Calculated properties

Rb2SiTe3O12 (space group R-3m) / HSE06 / calculated smallest valence-to-conduction band separation at the same k-point: 2.91 eV / calculated band gap with SOC: 2.76 eV / calculated smallest same-k valence-to-conduction gap with SOC: 2.92 eV
V2Ru5As (space group Pbam) / r2SCAN / bare plasma frequency ωpl: 2.57 eV / √⟨v_F²⟩: 3.09 ×10⁵ m/s / interconnect figure of merit ρλ: 24.0 ×10⁻¹⁶ Ω m² / smallest principal plasma frequency: 2.18 eV / largest intraband plasma frequency: 2.77 eV / product of resistivity and electron mean free path along the most favourable axis: 20.4 ×10⁻¹⁶ Ω m²
Zn4Ag3Pt2 (space group C2/m) / r2SCAN / nearest-neighbour Pt–Zn distance: 2.67 Å / nearest-neighbour Ag–Zn distance: 2.68 Å
RbMoO(PO4)Cl (space group P4/nmm) / r2SCAN+U shifted to the HSE06 gap / static refractive index n(0): 1.77 / electronic part of the relative permittivity (εel): 3.12 / 589 nm refractive index: 1.81 / birefringence in the long-wavelength limit: 0.143 / birefringence Δn at 589 nm: 0.155 / Abbe number: 24
Ca4Ir7As6 (space group Im-3m) / r2SCAN / interband part of Im ε(ω) at a photon energy of 0.5 eV: 40 / interband part of Im ε(ω) at a photon energy of 0.75 eV: 25 / interband part of Im ε(ω) at a photon energy of 1 eV: 20 / interband part of Im ε(ω) at a photon energy of 1.25 eV: 16 / interband part of Im ε(ω) at a photon energy of 1.5 eV: 23 / interband part of Im ε(ω) at a photon energy of 2 eV: 18
Al2BaGeSi (space group P3m1) / r2SCAN / mean Ba Bader volume: 27.8 Å³ / mean Al Bader volume: 9.9 Å³ / mean Ge Bader volume: 37.4 Å³ / mean Si Bader volume: 37.8 Å³
SrIn2NpF8 (space group Pmmm) / r2SCAN+U / Vzz(Sr): -2.60 ×10²¹ V/m² / asymmetry parameter η of the Sr EFG tensor: 0.78 / magnitude of e²qQ/h at the Sr site: 19.2 MHz / highest nuclear quadrupole resonance frequency of strontium: 3.03 MHz / Vzz(In): 3.74 ×10²¹ V/m² / asymmetry parameter η of the In EFG tensor: 0.45
NpAg2K2S4 (space group C2/m) / r2SCAN / ΔE_hull: 0.0 meV atom⁻¹ / cohesive energy: 3.88 eV per atom / D_calc: 4.99 g cm⁻³ / formation energy with SOC: -1.253 eV per atom
W13Nb3 (space group Amm2) / r2SCAN / V/N: 16.2 Å3/atom
MnBaO4 (space group P2_12_12_1) / r2SCAN + spin-orbit coupling / μ_orb of Mn (spins ∥ b): -0.008 μB / orbital moment μL of Mn for spins parallel to the a axis: -0.012 μB
W2DyLiO8 (space group P2/c) / r2SCAN / nearest-neighbour W–O distance: 1.78 Å / nearest-neighbour Li–O distance: 2.07 Å / nearest-neighbour Dy–O distance: 2.21 Å
GaP3O9 (space group Cc) / r2SCAN / formation energy: -2.28 eV per atom
Zr2YbF11 (space group Ibam) / r2SCAN / net magnetization: 0.058 T
Pb2Cs3I3Br4 (space group Immm) / r2SCAN+rVV10 / electron DOS effective mass: 0.84 mₑ / effective conduction band density of states (300 K): 1.9e+19 per cm³ / spacing of the two lowest CBs: 0.07 eV / mh: 0.31 mₑ / hole DOS mass mdh: 0.67 mₑ / 300 K effective density of valence-band states NV: 1.4e+19 per cm³
Ba2CuAuSb2 (space group P-6m2) / r2SCAN+rVV10 / barium 5d density of states at the Fermi energy per eV per barium atom: 0.093 / copper 3d density of states at the Fermi energy per eV per copper atom: 0.003 / gold 5d density of states at the Fermi energy per eV per gold atom: 0.006 / antimony 5s density of states at the Fermi energy per eV per antimony atom: 0.001 / antimony 5p density of states at the Fermi energy per eV per antimony atom: 0.020
CsCrSe3 (space group P-1) / r2SCAN+rVV10 / Cs 5p electron count per atom (filled states): 6.0 / centroid of the occupied Cs 5p PDOS (E_VBM = 0): -8.25 eV / Cr 3d electron count per atom (filled states): 4.8 / centroid of the occupied Cr 3d PDOS (E_VBM = 0): -2.28 eV / Se 4p electron count per atom (filled states): 4.5 / centroid of the occupied Se 4p PDOS (E_VBM = 0): -2.39 eV